Calculated properties

Hf3CuZn8 (Cm), neutral Zn vacancy (site 2 of 4), 36-atom cell | r²SCAN | mean radial displacement of the defect's first coordination shell (positive outward) -0.118 Å | maximum host-atom displacement Δr_max 0.147 Å
CsCuZrSe₃ (#63), neutral Zr_Cu defect, 36-atom simulation cell | r²SCAN | mean radial displacement of the defect's first coordination shell (positive outward) 0.143 Å | maximum host-atom displacement Δr_max 0.245 Å
Hf2Ta2WC5 (R-3m), neutral C vacancy (next to 3 Ta and 3 W), 40-atom cell | r²SCAN | mean radial displacement of the defect's first coordination shell (positive outward) -0.035 Å | maximum host-atom displacement Δr_max 0.092 Å
LiMnSb (#129), neutral Mn_Sb defect, 24-atom simulation cell | r²SCAN | mean radial displacement of the defect's first coordination shell (positive outward) -0.033 Å | maximum host-atom displacement Δr_max 0.224 Å
LuSi₂NbO₈ (#82), neutral v_Si defect (site 2 of 2), 48-atom simulation cell | r²SCAN | mean radial displacement of the defect's first coordination shell (positive outward) 0.230 Å | maximum host-atom displacement Δr_max 0.247 Å
YIrPtSi₂ (#129), neutral Pt_Ir defect, 40-atom simulation cell | r²SCAN | mean radial displacement of the defect's first coordination shell (positive outward) 0.054 Å | maximum host-atom displacement Δr_max 0.054 Å
As2Se3 (C2/m), neutral As vacancy (3-fold site), 30-atom cell | rev-vdW-DF2 (remark: doubtful: the cell's symmetry or starting geometry may have kept it from a lower structure) | mean radial displacement of the defect's first coordination shell (positive outward) -0.077 Å | maximum host-atom displacement Δr_max 0.667 Å
SnSi₅ (#156), neutral Si_Sn defect (site 1 of 2), 36-atom simulation cell | r²SCAN | mean radial displacement of the defect's first coordination shell (positive outward) -0.183 Å | maximum host-atom displacement Δr_max 0.232 Å
HgZn₂S₃ (#25), neutral v_S defect (site 3 of 4), 48-atom simulation cell | r²SCAN | mean radial displacement of the defect's first coordination shell (positive outward) -0.212 Å | maximum host-atom displacement Δr_max 0.817 Å
Zr₄NbC₅ (#166), neutral v_C defect (site 2 of 3), 30-atom simulation cell | r²SCAN | mean radial displacement of the defect's first coordination shell (positive outward) 0.108 Å | maximum host-atom displacement Δr_max 0.108 Å
NaMoO2 (P-1), neutral O vacancy (site 4 of 4), 32-atom cell | r²SCAN | mean radial displacement of the defect's first coordination shell (positive outward) -0.058 Å | maximum host-atom displacement Δr_max 0.406 Å
Ti₉NbZn₂ (#123), neutral v_Ti defect (site 2 of 4), 24-atom simulation cell | r²SCAN | mean radial displacement of the defect's first coordination shell (positive outward) -0.011 Å | maximum host-atom displacement Δr_max 0.082 Å
Rb2Sn2O3 (R-3m), neutral O vacancy, 28-atom cell | r²SCAN | mean radial displacement of the defect's first coordination shell (positive outward) -0.225 Å | maximum host-atom displacement Δr_max 0.225 Å
WMo₂VSe₈ (#25), neutral W_Se defect (next to 2 Mo and 1 V), 24-atom simulation cell | r2SCAN+rVV10 | mean radial displacement of the defect's first coordination shell (positive outward) -0.060 Å | maximum host-atom displacement Δr_max 0.185 Å
In₇AlSb₈ (#1), neutral v_Sb defect (site 4 of 8), 32-atom simulation cell | r²SCAN | mean radial displacement of the defect's first coordination shell (positive outward) -0.225 Å | maximum host-atom displacement Δr_max 1.119 Å
YTi₂Fe₉ (#166), neutral v_Fe defect (12-fold site), 36-atom simulation cell | r²SCAN (remark: doubtful) | mean radial displacement of the defect's first coordination shell (positive outward) 0.000 Å | maximum host-atom displacement Δr_max 0.157 Å